- tetragonal Mn6GaGe (P4/mmm), -1% biaxial strain in the (100) plane: PBEsol+DMFT computed bandgap 0.00 eV